First-principles data

1. Y₂ReB₆ (space group Pbam, No. 55): DFT (r2SCAN) imaginary part of the interband dielectric function at 3 eV 13, imaginary part of the interband dielectric function at 5 eV 10
2. SrMg4Au (space group Pmma): DFT (r2SCAN) imaginary part of the interband dielectric function at 3 eV 5.1, imaginary part of the interband dielectric function at 5 eV 2.0
3. Eu₃PbN (space group Pm3̄m, No. 221): r2SCAN+rVV10 imaginary part of the interband dielectric function at 0.5 eV 17, imaginary part of the interband dielectric function at 0.75 eV 8.2, imaginary part of the interband dielectric function at 1 eV 7.2, imaginary part of the interband dielectric function at 1.25 eV 8.6, imaginary part of the interband dielectric function at 1.5 eV 9.7, imaginary part of the interband dielectric function at 2 eV 13
4. Mg3Sn4 (space group R-3m): DFT (r2SCAN) imaginary part of the interband dielectric function at 0.5 eV 74, imaginary part of the interband dielectric function at 0.75 eV 25, imaginary part of the interband dielectric function at 1 eV 15, imaginary part of the interband dielectric function at 1.25 eV 7.9, imaginary part of the interband dielectric function at 1.5 eV 4.8, imaginary part of the interband dielectric function at 2 eV 3.8
5. CuInTiS₃ (space group Cmcm, No. 63): DFT (r2SCAN) imaginary part of the interband dielectric function at 0.5 eV 7.4, imaginary part of the interband dielectric function at 0.75 eV 13, imaginary part of the interband dielectric function at 1 eV 12, imaginary part of the interband dielectric function at 1.25 eV 13, imaginary part of the interband dielectric function at 1.5 eV 16, imaginary part of the interband dielectric function at 2 eV 16
6. YThOsGa (space group Amm2, No. 38): DFT (r2SCAN) imaginary part of the interband dielectric function at 0.5 eV 56, imaginary part of the interband dielectric function at 0.75 eV 48, imaginary part of the interband dielectric function at 1 eV 36, imaginary part of the interband dielectric function at 1.25 eV 37, imaginary part of the interband dielectric function at 1.5 eV 36, imaginary part of the interband dielectric function at 2 eV 22
7. LaNiGeSi (space group Cmcm, No. 63): DFT (r2SCAN) imaginary part of the interband dielectric function at 3 eV 13, imaginary part of the interband dielectric function at 5 eV 10
8. Ca₃Ag₂Sn (space group P4/mmm, No. 123): DFT (r2SCAN) imaginary part of the interband dielectric function at 3 eV 7.1, imaginary part of the interband dielectric function at 5 eV 3.6
9. Mg₆Pd₂Bi (space group Immm, No. 71): DFT (r2SCAN) imaginary part of the interband dielectric function at 0.5 eV 96, imaginary part of the interband dielectric function at 0.75 eV 68, imaginary part of the interband dielectric function at 1 eV 52, imaginary part of the interband dielectric function at 1.25 eV 40, imaginary part of the interband dielectric function at 1.5 eV 27, imaginary part of the interband dielectric function at 2 eV 17
10. MgRhAgIn (space group F-43m): DFT (r2SCAN) imaginary part of the interband dielectric function at 0.5 eV 46, imaginary part of the interband dielectric function at 0.75 eV 18, imaginary part of the interband dielectric function at 1 eV 6.5, imaginary part of the interband dielectric function at 1.25 eV 3.6, imaginary part of the interband dielectric function at 1.5 eV 5.1, imaginary part of the interband dielectric function at 2 eV 7.5
11. Pd₂NiSi (space group Cmcm, No. 63): DFT (r2SCAN) imaginary part of the interband dielectric function at 0.5 eV 48, imaginary part of the interband dielectric function at 0.75 eV 44, imaginary part of the interband dielectric function at 1 eV 33, imaginary part of the interband dielectric function at 1.25 eV 26, imaginary part of the interband dielectric function at 1.5 eV 22, imaginary part of the interband dielectric function at 2 eV 17
12. Ca₂Fe₂O₇ (space group Fd3̄m, No. 227): r2SCAN+U imaginary part of the interband dielectric function at 0.5 eV 22, imaginary part of the interband dielectric function at 0.75 eV 6.3, imaginary part of the interband dielectric function at 1 eV 17, imaginary part of the interband dielectric function at 1.25 eV 12, imaginary part of the interband dielectric function at 1.5 eV 14, imaginary part of the interband dielectric function at 2 eV 13